Calculated properties

DFT-r2SCAN predicts that Y3ZnAl3Si2 (space group P-62m, #189) has an absorption of a small sphere in water (400 to 700 nm) of 11 μm²/μm³ and an absorption of a small sphere in water (700 to 1350 nm) of 3.4 μm²/μm³.